DFT results

transition-state theory on optB88-vdW//r2SCAN+rVV10 (no better than guessing on published processes) run on bare buckled-dimer Si(100)-p(2×2) vs a-Al2O3 (7.2 OH/nm²), initial uptake of BCl3 with no inhibitor, precursor at 10 Pa (remark: r2SCAN+rVV10 missed its lab check on sticking probabilities; first steps on ideal surfaces, not a film's selectivity; one patch of a glass that a learned potential made; the slab has a lower form; this approach missed its lab check on selectivity; uptake on bare Si may be too high) finished: log10 of the ratio of the uptake rate on bare Si to that on Al2O3 at 400 °C = -0.2